Computed values

Calculations on an O vacancy near the interface of monoclinic HfO2(001) on amorphous SiO2 (2.5 Å into the monoclinic HfO2 from interface 1, at a site bonded to 4 Hf) with r2SCAN meta-GGA (remark: one site in one model; one charge is only metastable; the same calculation in HSE06 missed its lab check) yield a CTL (-1/-2) relative to the m-HfO2 VBM of 4.69 eV.